## rhombohedral YScAl2N4 (R-3m)
rVV10 results
remark: doubtful: it includes the strain energy of another functional's geometry
formation enthalpy: -1.4 eV atom⁻¹

## orthorhombic Sr2ZrHfO6 (Pmm2)
SCAN results
remark: doubtful: it includes the strain energy of another functional's geometry
formation enthalpy: -3.7 eV atom⁻¹

## triclinic PtSSe (P1)
PBE+D3(BJ) results
formation enthalpy: -0.4 eV atom⁻¹

## orthorhombic Ge2BiSb3S8 (C222)
PET-MAD-S 1.6 (machine-learned potential) results
formation enthalpy: -0.2 eV atom⁻¹

## rhombohedral Au6HgSn (R-3m)
SevenNet-l3i5 (machine-learned potential) results
formation enthalpy: 0.0 eV atom⁻¹

## tetragonal Cd3Cu3P4 (P-42m)
GGA-PBE results
formation enthalpy: 0.2 eV atom⁻¹

## trigonal PbZnSe2 (P3m1)
GGA-PBE results
formation enthalpy: -0.5 eV atom⁻¹

## cubic V4GaTe8 (F-43m)
r²SCAN results
formation enthalpy: -0.5 eV atom⁻¹

## MnP-type PdSn
GGA-PBEsol results
formation enthalpy: -0.6 eV atom⁻¹

## monoclinic Sr2HfTaO6 (C2/m)
vdW-DF-C09 results
formation enthalpy: -3.5 eV atom⁻¹

## trigonal CaMn2P2 (P-3m1), ferromagnetic order
AM05 results
remark: doubtful: it includes the strain energy of another functional's geometry
formation enthalpy: -0.7 eV atom⁻¹

## tetragonal GdNi4B4 (P42/nmc)
PBE+U results
formation enthalpy: -0.4 eV atom⁻¹

## hexagonal La2HfN2S2 (P-6m2)
r²SCAN results
formation enthalpy: -1.7 eV atom⁻¹

## Sb2Ga2PAs3 (R3m)
GGA-PBEsol results
formation enthalpy: 0.1 eV atom⁻¹

## tetragonal MnFeCo3Ni3 (P-4m2)
vdW-DF2 results
formation enthalpy: -0.1 eV atom⁻¹

## SnSSe (P3m1)
PBE+D3(BJ) results
formation enthalpy: -0.5 eV atom⁻¹

## trigonal Mo3IrCuAl3 (P3m1)
PET-MAD-S 1.6 (machine-learned potential) results
formation enthalpy: -0.2 eV atom⁻¹

## LaAlTa2S8 (Cm)
PET-OMat-S (machine-learned potential) results
formation enthalpy: -1.1 eV atom⁻¹

## Re2S3Se (P3m1)
GGA-PBE results
remark: doubtful: it includes the strain energy of another functional's geometry
formation enthalpy: -0.2 eV atom⁻¹

## cubic K2YCuI6 (Fm-3m)
GGA-PBEsol results
formation enthalpy: -1.3 eV atom⁻¹

## hexagonal NaLiS (P63/mmc)
PET-OMAD-S+D3(BJ) (machine-learned potential) results
formation enthalpy: -1.3 eV atom⁻¹

## tetragonal Ba3SnTi2O9 (P4/mmm)
RPBE results
remark: doubtful: it includes the strain energy of another functional's geometry
formation enthalpy: -2.5 eV atom⁻¹

## tetragonal Ga4P3As (P-4m2)
GGA-PBE results
formation enthalpy: -0.4 eV atom⁻¹

## monoclinic PbRu3O8 (C2/m)
WC results
remark: doubtful: it includes the strain energy of another functional's geometry
formation enthalpy: -1.0 eV atom⁻¹

## MnVP2 (P-3m1)
PET-OMat-S (machine-learned potential) results
formation enthalpy: -0.7 eV atom⁻¹

## NbPt2Si3 (Pmc21)
rev-vdW-DF2 results
formation enthalpy: -0.6 eV atom⁻¹

## orthorhombic HfZrO4 (P21212)
GGA-PBEsol results
formation enthalpy: -3.5 eV atom⁻¹

## tetragonal Zr3SiO8 (P-4m2)
GGA-PBEsol results
formation enthalpy: -3.1 eV atom⁻¹

## hexagonal NiSe (P63/mmc)
DFT-LDA results
remark: doubtful: it includes the strain energy of another functional's geometry
formation enthalpy: -0.3 eV atom⁻¹
experiment: NiSe (phase not stated): formation enthalpy -74.9 kJ/mol, or -0.388 eV/atom (298 K)

## orthorhombic NbTa2Si6 (C222)
MACE-MPA-0 (machine-learned potential) results
formation enthalpy: -0.5 eV atom⁻¹

## orthorhombic Ca2CuGe (Amm2)
GGA-PBEsol results
formation enthalpy: -0.4 eV atom⁻¹

## IrAl3 (Pmm2)
GGA-PBE results
formation enthalpy: -0.4 eV atom⁻¹